Calculated properties

Formula  Space group  System  Theory  Remark  Conduction band minimum below the vacuum level [eV]
InSbS  Cm  (010) slab, InSbS termination above InSbS, from the bulk band edges  HSE06  -  3.94
ordered Mg0.5Cd0.5Te0.5Se0.5  R3m  (10-14) slab, Mg termination above Se, from the bulk band edges  r2SCAN+rVV10  -  3.77
delta-GeS2  -  (110) slab, S termination above Ge, from the bulk band edges  r2SCAN+rVV10  -  3.93
ordered Sr0.5Ca0.5O2  C2  (10-2) slab, O termination above O and SrCa, from the bulk band edges  HSE06  -  0.59
SbAs3Se6  P21/m  (001) surface, ending in Se over As, from the bulk band edges  r2SCAN+rVV10  -  4.52
CsSmZnTe3  Cmcm  (010) slab, Cs termination above 2 Te, from the bulk band edges  r2SCAN+rVV10  4f levels left out  1.47
Ba2Nb2O7  Cmc2_1  (130) slab, O termination above O and Ba, from the bulk band edges  HSE06  -  2.29
C3H12NNaO8P2  P-1  (001) slab, H termination above O (out of HO), H (out of HO), HO and 2 H, from the bulk band edges  HSE06  -  -0.47
simmonsite (Na2LiAlF6)  -  (001) slab, F termination above 2 Na, from the bulk band edges  HSE06  -  -0.81
stannite-type Ag2ZnSnS4  -  (110) slab, half a plane of Ag2S2 termination above ZnSnS2, from the bulk band edges  r²SCAN  -  5.47
Ge5Si11  P1  (010) surface, ending in Ge over Si and Si, from the bulk band edges  HSE06  -  4.08
Fe(BF4)2  C2/m  (110) slab, F termination above F and B, from the bulk band edges  HSE06  -  3.89
alpha-TeO2  P4_12_12  (001) slab, O termination above Te, from the bulk band edges  r²SCAN  -  2.76
La2Si3O9  C2/m  (11-2) surface, ending in O over O and 2 O, from the bulk band edges  r²SCAN  -  2.11
Se2S  C2  (100) surface, ending in Se over S, from the bulk band edges  r2SCAN+rVV10  -  3.85
Sr4Ti3IrO12  P4/m  (001) slab, Ti2O4 termination above Sr2O2, from the bulk band edges  r²SCAN  -  5.22
ordered Sr0.75Ca0.25CuO2  Pmmm  (001) slab, CuO termination above SrO, CuO, SrO, CuO and CaO, from the bulk band edges  r²SCAN  -  5.92
Ca3In2P4  Pnnm  (110) surface, ending in P over In, Ca and P, from the bulk band edges  HSE06  -  3.21
LaCu2O4  I41/a  (211) surface, ending in O over LaO, from the bulk band edges  r²SCAN  -  4.42
BaSb2B4O12  C2/c  (10-1) slab, half a plane of O termination above half a plane of O, B, half a plane of O, O, O, half a plane of O and B, from the bulk band edges  HSE06  -  3.54
ZrPN3  C2/c  (110) slab, N termination above Zr, from the bulk band edges  HSE06  -  3.27
brownmillerite Ca2FeGaO5  -  (100) slab, 2 O termination above O, from the bulk band edges  r2SCAN+U  -  3.30
Cs2KTbCl6  Fm-3m  (110) surface, ending in 2 Cl over Cs2KTbCl2, from the bulk band edges  r2SCAN+rVV10  4f levels left out  1.52
BaMnIrO6  P312  (0001) slab, half a plane of Ba termination above 3 O, from the bulk band edges  r2SCAN+U  -  2.51
K2CuF4  Cmce  (001) slab, F termination above K2CuF2, from the bulk band edges  r²SCAN  -  4.27
NiMnO2F2  P2/c  (100) slab, half a plane of F termination above half a plane of Ni, half a plane of F and O, from the bulk band edges  HSE06  -  5.75
CaGa2As2  P6_3/mmc  (10-10) slab, Ga (out of GaAs) termination above As (out of GaAs) and Ca, from the bulk band edges  HSE06  -  2.43
Sn2H3CPO3Cl2  P-1  (001) slab, Sn termination above Cl, from the bulk band edges  r2SCAN+rVV10  -  2.43
half-Heusler ZrPtSn  -  (111) slab, Zr termination above Pt, from the bulk band edges  r²SCAN  -  2.38
Sn6SiO8  F-43m  (100) slab, half a plane of Sn termination above 2 O, from the bulk band edges  r²SCAN  -  2.73
RbLi6(BO3)2F  Pnma  (031) slab, 2 Li termination above Rb, from the bulk band edges  HSE06  -  -0.35
BaSbSe2F  P-1  (001) slab, Se termination above Sb2Se, from the bulk band edges  r2SCAN+rVV10  -  4.30